Computed values

formula; symmetry; theory; E_form [eV per atom]
CdBePH; P3m1; RPA@r²SCAN; 0.04